## Lu4P3Sb (Cmmm)
DFT-PBEsol results
θ_D from the mean sound velocity: 307.6 K

## Zr2Hf (P6/mmm)
r2SCAN+SOC results
DOS within ~0.2 eV of E_F: 0.715 states/eV per atom

## Ti2Se3 (R-3c), -0.5% biaxial strain in the (0001) plane
GFN1-xTB (tight binding) results
V/N: 20.0 Å3/atom

## γ-Ge3N4 (Fd-3m), uniaxially strained by +1.5% along [111]
MN15 results
calculated band-gap energy: 5.04 eV

## SnCs2H6 (Fm-3m)
DFT-HSE06 results
calculated band-gap energy: 2.77 eV

## TaAlO4 (P2/c)
DFT-HSE06 results
calculated E_g (direct): 5.473 eV

## GaK3P2O8 (C2/m)
DFT-r2SCAN results
static dielectric constant κ: 8.5

## InSr3O (Pm-3m)
vdW-DF3-opt2 results
DOS within ~0.2 eV of E_F: 0.978 states/eV per atom